Computed values

Task: estimate the r²SCAN result for MnAg2GeS4 (I-4, no. 82) (T = 300 K).
Answer: third-order anharmonic force in classically sampled thermal configurations as a percent of the harmonic force 23, four-phonon percentage of the total scattering rate of heat-carrying phonons 31 and coherence contribution to lattice thermal conductivity in percent 21

Task: estimate the r²SCAN result for RuY3O6 (R-3, no. 148) (T = 600 K).
Answer: third-order anharmonic force in classically sampled thermal configurations as a percent of the harmonic force 19, four-phonon percentage of the total scattering rate of heat-carrying phonons 7 and coherence contribution to lattice thermal conductivity in percent 18

Task: estimate the r²SCAN+U result for Co2Ba2ClF7 (P21/m, no. 11) (T = 300 K).
Answer: third-order anharmonic force in classically sampled thermal configurations as a percent of the harmonic force 23, four-phonon percentage of the total scattering rate of heat-carrying phonons 21 and coherence contribution to lattice thermal conductivity in percent 38

Q: What does r²SCAN give for stannite Cu2HgGeS4 (I-42m) (at 300 K)?
A: The third-order anharmonic force in classically sampled thermal configurations as a percent of the harmonic force is 23, the four-phonon percentage of the total scattering rate of heat-carrying phonons is 31 and the coherence contribution to lattice thermal conductivity in percent is 7.